First-principles data

With HSE06@PBE, we obtain for the (112̄0) surface plane of PbCdSe₂ (R3̄m) (d_slab = 8.3 Å) a valence band maximum below the vacuum level of 5.21 eV.
With GGA-PBE, we obtain for Sc₂InGaO₆ (R3) a theoretical density of 5.216 g/cm3, an average nearest-neighbor distance ⟨dNN⟩ of 2.037 Å, an a of 5.330 Å, a unit-cell parameter c of 14.38 Å, an average distance from In to its 6 nearest neighbors of 2.223 Å and an average distance from Ga to its 6 nearest neighbors of 2.053 Å.